{"compound": "Cu₄CdZnGe₂S₈", "space_group": "P4̄2m", "method": "r2SCAN", "density [g/cm³]": 4.52, "energy above the lowest-energy combination of other phases [meV per atom]": 8, "cohesive energy [eV/atom]": 3.63}
{"compound": "PtSi7O16", "space_group": "C2", "method": "r2SCAN", "density [g/cm³]": 2.99, "cohesive energy [eV/atom]": 6.09}
{"compound": "ScPt₇Ge₂", "space_group": "I4/mmm", "method": "r2SCAN", "density [g/cm³]": 15.89, "energy above the lowest-energy combination of other phases [meV per atom]": 14, "cohesive energy [eV/atom]": 5.86, "density of states at the Fermi level [per eV per atom]": 0.27}
{"compound": "Nb3AlC", "space_group": "Pm-3m", "method": "r2SCAN", "density [g/cm³]": 6.68, "energy above the lowest-energy combination of other phases [meV per atom]": 298, "cohesive energy [eV/atom]": 6.33, "density of states at the Fermi level [per eV per atom]": 1.15}
{"compound": "MgFe₂O₆", "space_group": "P3̄1m", "method": "r2SCAN", "density [g/cm³]": 4.41, "energy above the lowest-energy combination of other phases [meV per atom]": 6, "cohesive energy [eV/atom]": 4.74}
{"compound": "NaHoHf2O6", "space_group": "Imm2", "method": "r2SCAN+rVV10", "density [g/cm³]": 8.45, "energy above the lowest-energy combination of other phases [meV per atom]": 56}
{"compound": "KTlZrS₃", "space_group": "P2₁/m", "method": "r2SCAN+rVV10", "density [g/cm³]": 4.76, "energy above the lowest-energy combination of other phases [meV per atom]": -4, "cohesive energy [eV/atom]": 4.54}
{"compound": "Na₂HgSnS₄", "space_group": "I4̄", "method": "r2SCAN", "density [g/cm³]": 3.80, "energy above the lowest-energy combination of other phases [meV per atom]": 36, "cohesive energy [eV/atom]": 3.01}
{"compound": "Ba2LaTaO6", "space_group": "C2/m", "method": "r2SCAN", "density [g/cm³]": 7.08, "energy above the lowest-energy combination of other phases [meV per atom]": -31, "cohesive energy [eV/atom]": 6.68}
{"compound": "Lu₃Pd₄Si₄", "space_group": "Immm", "system": "spin-restricted", "method": "r2SCAN+rVV10", "density [g/cm³]": 9.51, "cohesive energy [eV/atom]": 5.59, "density of states at the Fermi level [per eV per atom]": 0.525}
{"compound": "Ti8AlC4", "space_group": "P63/mmc", "method": "r2SCAN", "density [g/cm³]": 4.37, "energy above the lowest-energy combination of other phases [meV per atom]": 31, "cohesive energy [eV/atom]": 6.25, "density of states at the Fermi level [per eV per atom]": 0.56}
{"compound": "ε-TaN", "space_group": "P6̄2m", "expt.": "density 14.1 g/cm³ (hexagonal, directly measured, not X-ray density), cohesive energy 7.8 eV per atom (hexagonal, atomization enthalpy at 298 K, thermochemical cycle)", "method": "r2SCAN+rVV10", "density [g/cm³]": 14.34, "energy above the lowest-energy combination of other phases [meV per atom]": -112, "cohesive energy [eV/atom]": 8.00, "density of states at the Fermi level [per eV per atom]": 0.08}